Computed values

r²SCAN+rVV10 on rescaled r²SCAN geometries run on ZrSi2 (Cmcm), F trapped at a vacancy of Zr, 1-fold Si-coordinated F, matrix Si moved away from the lattice positions (remark: not checked against measurements) finished: binding energy Eb between the vacancy and the F interstitial (zero-point vibrations omitted, positive if binding is favourable) = 1.31 eV, F–vacancy binding energy (relative to interstitial F, positive for attraction, with r2SCAN ZPE correction) = 1.32 eV
r²SCAN+rVV10 on rescaled r²SCAN geometries run on Hf (P6_3/mmc), F trapped at a vacancy, F at a site neighboring 3 Hf (remark: not checked against measurements) finished: binding energy Eb between the vacancy and the F interstitial (zero-point vibrations omitted, positive if binding is favourable) = 0.72 eV, F–vacancy binding energy (relative to interstitial F, positive for attraction, with r2SCAN ZPE correction) = 0.71 eV
r²SCAN run on RuO2 (P42/mnm), F trapped at a vacancy of Ru, F next to 2 Ru and 2 O, host O displaced off the lattice sites (remark: not checked against measurements; run without spin, though r2SCAN would give the crystal moments) finished: binding energy Eb between the vacancy and the F interstitial (zero-point vibrations omitted, positive if binding is favourable) = 2.16 eV, binding energy Eb between the vacancy and the F interstitial (zero-point vibrations included, positive if binding is favourable) = 2.17 eV
RPBE on rescaled r²SCAN geometries run on Nb2N (P-31m), F trapped at a vacancy of Nb, F with 3 Nb and 3 N neighbors (remark: not checked against measurements) finished: binding energy Eb between the vacancy and the F interstitial (zero-point vibrations omitted, positive if binding is favourable) = 2.45 eV, F–vacancy binding energy (relative to interstitial F, positive for attraction, with r2SCAN ZPE correction) = 2.47 eV